DFT results

compound & space group & system & measured & functional & remark & result \\
\hline
Ca3ZnO4 & Pm-3m & - & - & DFT-PBEsol & doubtful: it includes the strain energy of another functional's geometry & formation energy per atom -2.6 eV atom⁻¹ \\
SnSiO4 & P21 & - & - & DFT-PBE & - & electron effective mass 0.59 m_e \\
IrNi3Si4 & R3 & - & - & r2SCAN+rVV10 & - & calculated bandgap energy 0.0 eV \\
TaSn2S3Se3 & P3m1 & - & - & PBE+D3(BJ) & - & cell volume per atom 23 Å3/atom \\
TaNbS2F4 & P4/mmm & uniaxial strain ε = -2% along [100] & - & DFT-PBEsol & - & cell volume per atom 19 Å3/atom \\
gallium nitride (GaN) & P6_3/mmc & external pressure of 10 GPa & GaN (wurtzite, P63mc) at ambient pressure: density = 6.15 g/cm³ & DFT-PBEsol & - & a-axis lattice constant 3.282 Å; c 4.532 Å; calculated density 6.577 g/cm^3; mean nearest-neighbour distance 1.895 Å; mean bond length between the Ga site and its 5 nearest neighbours 2.043 Å \\
In2Ga3P2As3 & Imm2 & -1.5% uniaxial strain along [001] & - & CHGNet 0.3.0 (machine-learned potential) & - & cell volume per atom 25 Å3/atom \\
zinc-blende AlAs & F-43m & -0.75% uniaxial strain along [111] & unstrained AlAs (F-43m): smallest direct gap = 3.0 eV (298 K) & DFT-PBEsol & - & calculated E_g^dir 1.874 eV \\
Nb7WCN5 & Amm2 & - & - & BLYP & doubtful: it includes the strain energy of another functional's geometry & formation energy per atom -0.7 eV atom⁻¹ \\
SnGe3Si2N8 & Pm & (001)-plane biaxial strain: +3.6% & - & DFT (r2SCAN) & - & cell volume per atom 13 Å3/atom \\
CaPb2Sn3O9 & P4mm & - & - & MACE-MPA-0+D3(BJ) (machine-learned potential) & - & cell volume per atom 14 Å3/atom \\
Sb2RuFeO6 & R3 & - & - & DFT-PBE & doubtful & net spin moment 0.4 μB per atom \\